LiNbN₂ (R3̄m), (101̄7) slab / DFT-r2SCAN / surface energy 0.96 J/m2
SOCl₂ (P2₁/c) / HSE06+D3 / calculated least direct gap 5.12 eV / density 2.00 g/cm³ / energy above competing phases 7 meV/atom
Li2VMo3N6 (P63/mcm), double counting: following, bands: pbesol, kelvin: 600 / PBEsol+DMFT at 600 K, paramagnetic / paramagnet's gap by DMFT 0.0 eV / mass enhancement by DMFT 2.10 / electronic heat capacity coefficient γ by DMFT, per formula unit 42.9 mJ/(mol K²) / paramagnet's largest lasting local moment along one axis by DMFT 0.90 μB / largest instantaneous local moment along one axis by DMFT 1.75 μB
Cr₂SnTe₅ (P3) / r2SCAN+rVV10 / density 6.46 g/cm³ / energy above competing phases 26 meV/atom / cohesive energy 3.27 eV/atom / states at Fermi level 0.30 per eV per atom
Hf₅TiN₅ (C2/m), (201) slab / DFT-r2SCAN / surface energy 2.03 J/m2
Co₂Rh (Pnma), (100) slab / DFT-r2SCAN / work function 4.67 eV
Ra₅Pb₂Te₄ (R3̄m) / optB86b-vdW / density 6.97 g/cm³ / states at Fermi level 0.049 per eV per atom
Ca₂SnS₄ (Pbam) / r2SCAN+rVV10 / volume 22.6 Å³/atom
ScTi7Fe8 (Pm-3m) / DFT-r2SCAN / magnetic moment 0.00 μB/atom
Cd2AlAsS2 (Pmn21) / r2SCAN+rVV10 / bulk modulus 66 GPa
Zr₂SiN₄ (Fd3̄m) / the learned potential PET-MAD, at its own relaxed structure and not DFT's / volume in a learned potential, at its own relaxed structure 11.79 Å³ per atom / formation energy in a learned potential, at its own relaxed structures -1.402 eV per atom / energy above rivals in a learned potential, at its own relaxed structures 237 meV per atom
Sc₂Fe₉Ga₄Si₂ (R3̄m) / DFT-r2SCAN / volume 13.4 Å³/atom
Bi2FePdO6 (P1) / r2SCAN+U+rVV10 / magnetic moment 0.00 μB/atom
BiMnO₂F (Cm) / DFT-HSE06 / mean altermagnetic splitting in HSE06 0.048 eV
MnGaAlTe₃Se (P1) / r2SCAN+rVV10 / density 4.92 g/cm³ / energy above competing phases 25 meV/atom / cohesive energy 3.50 eV/atom
Cr2Se2S (P21/m), (10-1) surface / r2SCAN+rVV10 / ionization potential 5.55 eV
ScPtZn₂ (Fm3̄m), (110) slab / DFT-r2SCAN / surface energy 1.52 J/m2
LaPd₅ (P6/mmm), (112̄0) slab / DFT-r2SCAN / surface energy 1.41 J/m2
RbCuCoO2 (Pbcn) / r2SCAN+U / volume 17.7 Å³/atom
NdCuO₃ (Imma) / r2SCAN+U / density 7.57 g/cm³ / energy above competing phases 39 meV/atom
Na₂MnO₄ (Cmcm), double counting: following, bands: pbesol, kelvin: 600 / PBEsol+DMFT at 600 K, paramagnetic / gap of the paramagnet by DMFT 0.0 eV / paramagnet's largest lasting local moment along one axis by DMFT 0.99 μB / largest instantaneous local moment along one axis by DMFT 1.93 μB
Cr2SnGe (Pmc21) / DFT-r2SCAN / density 6.86 g/cm³ / energy above competing phases 135 meV/atom / cohesive energy 3.40 eV/atom / states at Fermi level 0.46 per eV per atom
magnetoplumbite-type SrAl₁₂O₁₉, (101̄0) slab / DFT-r2SCAN / surface energy 2.03 J/m2
VTe2 (C2/m) / r2SCAN+rVV10 / density 6.55 g/cm³ / cohesive energy 3.76 eV/atom / states at Fermi level 0.474 per eV per atom
Mn₂IrGe (P4/mmm) / DFT-r2SCAN / bulk modulus 160 GPa
LaPdBi₂ (P4/nmm) / r2SCAN+rVV10 / volume 27.1 Å³/atom
La₂O₂Se (I4/mmm) / DFT-r2SCAN / electronic permittivity by r2SCAN 5.57
LiScO2 (Pnma) / DFT-r2SCAN / volume 10.1 Å³/atom
Pb₂HfReO₆ (C2/m), (010) slab / DFT-r2SCAN (remark: perhaps lowered by a distortion) / surface energy 0.95 J/m2
Cu5ScO4 (P2/c) / DFT-r2SCAN / density 5.70 g/cm³ / energy above competing phases 92 meV/atom / cohesive energy 4.74 eV/atom
Ca₂ZrO₃ (P6₃/mmc) / r2SCAN+rVV10 / magnetic moment 0.00 μB/atom
Ba₂Mn₂Fe₇AlO₁₆ (P2) / r2SCAN+U / volume 12.9 Å³/atom